Compound  Space group  System  Functional  Remark  Result
hexagonal CaZn$_2$  #194  structure optimized with r2SCAN  HSE06 + Boltzmann transport with a constant mean free path  the same calculation in r2SCAN missed its lab check  ordinary weak-field Hall coefficient at 295 K (negative if electron-like) (field along a) 2.80 ×10⁻¹⁰ m³/C; ordinary weak-field Hall coefficient at 295 K (negative if electron-like) (field along c) 1.08 ×10⁻¹⁰ m³/C; ordinary weak-field Hall coefficient at 295 K (negative if electron-like) (averaged over directions) 2.23 ×10⁻¹⁰ m³/C
orthorhombic tantalum nickel selenide  -  r2SCAN-optimized geometry with lattice parameters a < b < c  r2SCAN + Boltzmann transport with a constant mean free path  this method missed its lab check; without dispersion, so weakly bound layers or chains may lie too far apart; the mean Hall coefficient's sign depends on the scattering that is assumed; the bands' parts of the mean Hall coefficient nearly cancel, so unequal scattering could change even its sign; so anisotropic that a polycrystal's value can lie far from the mean  ordinary weak-field Hall coefficient at 295 K (negative if electron-like) (field along a) -36.8 ×10⁻¹⁰ m³/C; ordinary weak-field Hall coefficient at 295 K (negative if electron-like) (field along b) 110 ×10⁻¹⁰ m³/C; ordinary weak-field Hall coefficient at 295 K (negative if electron-like) (field along c) -126 ×10⁻¹⁰ m³/C; ordinary weak-field Hall coefficient at 295 K (negative if electron-like) (averaged over directions) -17.6 ×10⁻¹⁰ m³/C
tetragonal B$_2$Rh$_5$Sc$_3$  #127  structure optimized with r2SCAN  r2SCAN + SOC + Boltzmann transport with a constant relaxation time  the same calculation in r2SCAN missed its lab check on Hall coefficients for a constant mean free path; so anisotropic that a polycrystal's value can lie far from the mean  ordinary weak-field Hall coefficient at 295 K (negative if electron-like) (field along a) 4.80 ×10⁻¹⁰ m³/C; ordinary weak-field Hall coefficient at 295 K (negative if electron-like) (field along c) 11.0 ×10⁻¹⁰ m³/C; ordinary weak-field Hall coefficient at 295 K (negative if electron-like) (averaged over directions) 6.88 ×10⁻¹⁰ m³/C
tetragonal Au$_4$In$_2$Rb  #140  structure optimized with r2SCAN  PBEsol + Boltzmann transport with a constant mean free path  the same calculation in r2SCAN missed its lab check; the mean Hall coefficient's sign depends on the scattering that is assumed; so anisotropic that a polycrystal's value can lie far from the mean  ordinary weak-field Hall coefficient at 295 K (negative if electron-like) (field along a) -5.65 ×10⁻¹⁰ m³/C; ordinary weak-field Hall coefficient at 295 K (negative if electron-like) (field along c) -2.92 ×10⁻¹⁰ m³/C; ordinary weak-field Hall coefficient at 295 K (negative if electron-like) (averaged over directions) -4.74 ×10⁻¹⁰ m³/C
hexagonal Mg$_2$Tl  #189  structure optimized with r2SCAN  HSE06 + Boltzmann transport with a constant mean free path  the same calculation in r2SCAN missed its lab check; a component's sign depends on the scattering that is assumed  ordinary weak-field Hall coefficient at 295 K (negative if electron-like) (field along a) 1.96 ×10⁻¹⁰ m³/C; ordinary weak-field Hall coefficient at 295 K (negative if electron-like) (field along c) -0.943 ×10⁻¹⁰ m³/C; ordinary weak-field Hall coefficient at 295 K (negative if electron-like) (averaged over directions) 0.993 ×10⁻¹⁰ m³/C
hexagonal Sn$_3$ZnZr$_5$  #193  structure optimized with r2SCAN  LAK + Boltzmann transport with a constant relaxation time  the same calculation in r2SCAN missed its lab check on Hall coefficients for a constant mean free path; so anisotropic that a polycrystal's value can lie far from the mean  ordinary weak-field Hall coefficient at 295 K (negative if electron-like) (field along a) -2.59 ×10⁻¹⁰ m³/C; ordinary weak-field Hall coefficient at 295 K (negative if electron-like) (field along c) 11.7 ×10⁻¹⁰ m³/C; ordinary weak-field Hall coefficient at 295 K (negative if electron-like) (averaged over directions) 2.17 ×10⁻¹⁰ m³/C
rhombohedral BaGe$_2$Li$_2$Mg$_2$  #166  structure optimized with r2SCAN  HSE06 + Boltzmann transport with a constant mean free path  the same calculation in r2SCAN missed its lab check; its Fermi surface is small, so slight doping could change this greatly  ordinary weak-field Hall coefficient at 295 K (negative if electron-like) (field along a) -465 ×10⁻¹⁰ m³/C; ordinary weak-field Hall coefficient at 295 K (negative if electron-like) (field along c) 480 ×10⁻¹⁰ m³/C; ordinary weak-field Hall coefficient at 295 K (negative if electron-like) (averaged over directions) -150 ×10⁻¹⁰ m³/C
orthorhombic Ba$_2$Pd  #62  DFT-r2SCAN optimised structure, b$_0$ < a$_0$ < c$_0$  HSE06 + Boltzmann transport with a constant relaxation time  the same calculation in r2SCAN missed its lab check on Hall coefficients for a constant mean free path; so anisotropic that a polycrystal's value can lie far from the mean  ordinary weak-field Hall coefficient at 295 K (negative if electron-like) (field along a) 37.8 ×10⁻¹⁰ m³/C; ordinary weak-field Hall coefficient at 295 K (negative if electron-like) (field along b) 14.0 ×10⁻¹⁰ m³/C; ordinary weak-field Hall coefficient at 295 K (negative if electron-like) (field along c) 10.1 ×10⁻¹⁰ m³/C; ordinary weak-field Hall coefficient at 295 K (negative if electron-like) (averaged over directions) 20.6 ×10⁻¹⁰ m³/C
CaPd2Si2  I4/mmm  r2SCAN structure  r2SCAN + SOC + Boltzmann transport with a constant relaxation time  the same calculation in r2SCAN missed its lab check on Hall coefficients for a constant mean free path; a component's sign depends on the scattering that is assumed  ordinary weak-field Hall coefficient at 295 K (negative if electron-like) (field along a) 1.16 ×10⁻¹⁰ m³/C; ordinary weak-field Hall coefficient at 295 K (negative if electron-like) (field along c) -0.315 ×10⁻¹⁰ m³/C; ordinary weak-field Hall coefficient at 295 K (negative if electron-like) (averaged over directions) 0.667 ×10⁻¹⁰ m³/C
tetragonal GeHf$_2$  #140  -  r2SCAN + Boltzmann transport with electron-phonon scattering  this method missed its lab check on Hall coefficients for a constant mean free path; so anisotropic that a polycrystal's value can lie far from the mean  ordinary weak-field Hall coefficient at 295 K (negative if electron-like) (field along a) 3.41 ×10⁻¹⁰ m³/C; ordinary weak-field Hall coefficient at 295 K (negative if electron-like) (field along c) 23.6 ×10⁻¹⁰ m³/C; ordinary weak-field Hall coefficient at 295 K (negative if electron-like) (averaged over directions) 10.1 ×10⁻¹⁰ m³/C; phonon-limited Hall mobility at 295 K (from the means over directions) 43 cm²/(V s)
cubic tantalum  #229  -  PBEsol + Boltzmann transport with electron-phonon scattering  the same calculation in r2SCAN missed its lab check on Hall coefficients for a constant mean free path  ordinary weak-field Hall coefficient at 295 K (negative if electron-like) 0.926 ×10⁻¹⁰ m³/C; phonon-limited Hall mobility at 295 K 7.6 cm²/(V s)
C54 titanium digermanide  #70  r2SCAN-optimized geometry with lattice parameters a < b < c  LAK + Boltzmann transport with a constant mean free path  the same calculation in r2SCAN missed its lab check; the mean Hall coefficient's sign depends on the scattering that is assumed  ordinary weak-field Hall coefficient at 295 K (negative if electron-like) (field along a) 2.27 ×10⁻¹⁰ m³/C; ordinary weak-field Hall coefficient at 295 K (negative if electron-like) (field along b) 1.72 ×10⁻¹⁰ m³/C; ordinary weak-field Hall coefficient at 295 K (negative if electron-like) (field along c) 1.23 ×10⁻¹⁰ m³/C; ordinary weak-field Hall coefficient at 295 K (negative if electron-like) (averaged over directions) 1.74 ×10⁻¹⁰ m³/C